At the HISS level, a Si dangling bond (backed by three Si) with added OH near the interface of Si2N2O on Si(001) (1.0 Å into the Si from interface 2) (remark: one site in one model; the site was built around H, so may be tight; a lower structure may be missing; its depth differs with its charge; not checked against measurements) shows a binding energy (positive if bound) relative to a free OH radical, charge 0 before and after of 4.33 eV, a binding energy relative to the gas-phase OH radical (positive when bound), Fermi energy at the VBM of Si of 4.25 eV, a passivation energy relative to a free OH radical (positive for binding), mid-gap Fermi level in Si of 4.33 eV and a binding energy (positive if bound) relative to a free OH radical, Fermi level at the CBM of Si of 4.19 eV.
According to r²SCAN, a Si dangling bond (backed by two Si and one Ge) with added OH near the interface of SiO2 on Si0.5Ge0.5(001) strained to Si (distance from interface 2 into the Si0.5Ge0.5: 0.8 Å) (remark: one site in one model; the site was built around H, so may be tight; a lower structure may be missing; its depth differs with its charge; not checked against measurements) has a binding energy (positive if bound) relative to a free OH radical, charge 0 before and after of 4.56 eV, a ΔEb (positive if bound) relative to a free OH radical for EF = E_VBM(Si0.5Ge0.5) of 4.56 eV, a ΔEb (positive if bound) vs. free •OH, EF = (E_VBM + E_CBM)/2 of Si0.5Ge0.5 of 4.55 eV and an E_bind (> 0 for bound) with respect to free OH•, EF at CBM(Si0.5Ge0.5) of 4.34 eV.
At the r²SCAN level, a Si dangling bond (backed by two Si and one O) with added OH near the interface of HfSiO4 on Si(001) (0.6 Å into the Si from interface 2, the lower (001) face of Si against HfSiO4) (remark: one site in one model; the site was built around H, so may be tight; a lower structure may be missing; not checked against measurements) shows a binding energy (positive if bound) relative to a free OH radical, charge 0 before and after of 4.94 eV, a binding energy relative to the gas-phase OH radical (positive when bound), Fermi energy at the VBM of Si of 4.85 eV, a passivation energy relative to a free OH radical (positive for binding), mid-gap Fermi level in Si of 4.94 eV and a binding energy (positive if bound) relative to a free OH radical, Fermi level at the CBM of Si of 4.94 eV.
According to HSE06, a Si dangling bond (backed by two Si and one O) with added OH near the interface of SiO2 on Si0.75Ge0.25(001) strained to Si (distance from interface 2 into the Si0.75Ge0.25: 0.8 Å) (remark: one site in one model; the site was built around H, so may be tight; a lower structure may be missing; not checked against measurements) has a binding energy (positive if bound) relative to a free OH radical, charge 0 before and after of 4.39 eV, a ΔEb (positive if bound) relative to a free OH radical for EF = E_VBM(Si0.75Ge0.25) of 4.07 eV, a ΔEb (positive if bound) vs. free •OH, EF = (E_VBM + E_CBM)/2 of Si0.75Ge0.25 of 4.39 eV and an E_bind (> 0 for bound) with respect to free OH•, EF at CBM(Si0.75Ge0.25) of 4.39 eV.